Computed values

compound, case, functional, remark, ¹¹⁵In quadrupolar coupling constant C_Q [MHz], electric-field-gradient (EFG) asymmetry η
amorphous InGaZnO4 of low density (4.75 g/cm³), "In atom (with a share of the trapped electrons; neighbours O at 2.21, 2.31 and 2.37 Å; nearest metal In at 3.52 Å; 2.91 Å from the defect) at interstitial H (charge -1; as a hydroxyl; nearest metals Ga at 2.4 Å, Zn at 2.7 Å, In at 2.7 Å, In at 2.9 Å and Ga at 2.9 Å)", LAK on r2SCAN geometries, "such values missed their lab check, which had only other elements; a learned potential made the glass; it may ionize in a larger cell; metals trap two of the electrons, and in HSE06 such forms are almost never as stable as charge +1; the sign means little, as η is near 1", -184, 0.99